Simulation summary

Hf2TiPt4Sb4 (I-42m, No. 121)
functional: r2SCAN
largest Pockels coefficient: 1.87 pm/V
largest n3r: 124 pm/V
largest n3r over the permittivity along the field: 6.38 pm/V

BaCaTe4 (P4/nbm, No. 125)
functional: r2SCAN and r2SCAN+rVV10
electronic permittivity: 8.65
ionic permittivity: 4.16
refractive index: 2.94
birefringence: 0.715
reflectance below the gap: 0.243
electronic polarisability: 35.6 Å³ per formula unit